At the PET-MAD-S 1.6 (machine-learned potential) level, Al$_{6}$VMo [#123] shows a C44 of 100.4 GPa and a ν$_{H}$ of 0.211.

At the MACE-MPA-0 (machine-learned potential) level, GaInZnTe$_{4}$ [#82] shows a VRH shear modulus G of 16.20 GPa, a Young's modulus (Voigt–Reuss–Hill average) of 41.33 GPa, a C11 of 42.26 GPa, a C12 of 24.70 GPa, a C13 of 24.00 GPa and a C33 of 46.35 GPa.

According to GGA-PBEsol, TiO2 [Pna21] (+1% uniaxial strain along [010]) has a wavenumber of the lowest-lying optical phonon at the Brillouin zone centre (negative if imaginary) of 27.56 1/cm, an orientationally averaged electronic relative permittivity ε$_{r}$,∞ of 3.209 and a static refractive index n(0) averaged over directions of 1.791. When unstrained TiO2 (anatase, I41/amd) is measured, the refractive index is 2.554 (at 589 nm). When unstrained TiO2 (rutile, P42/mnm) is measured, the electronic permittivity is 7.

According to LDA, AlB$_{3}$SbAs$_{3}$ [#6] has a calculated direct band gap of 0.586 eV.

According to r²SCAN, Au$_{2}$Mo$_{3}$V$_{3}$ [#155] has a density of 11.41 g cm⁻³, a ⟨d$_{NN}$⟩ of 2.535 angstrom, a length of lattice vector a of 7.003 angstrom, a c-axis length of 8.577 angstrom and an average Au-site bond length (12 nearest neighbors) of 2.771 angstrom.

At the r²SCAN level, AlRhZnTa [#216] shows a density of 10.45 g cm⁻³, a ⟨d$_{NN}$⟩ of 2.688 angstrom, a length of lattice vector a of 6.208 angstrom and an average Zn-site bond length (12 nearest neighbors) of 2.827 angstrom.

At the DD-PBE0 level, ordered Zn$_{0.5}$Hg$_{0.5}$O [#15] shows a calculated E$_{g}$ of 2.27 eV.

At the r²SCAN level, NbSn$_{2}$ScO$_{6}$ [#38] (remark: without LO-TO splitting) shows a highest Γ-point phonon frequency of 743 1/cm.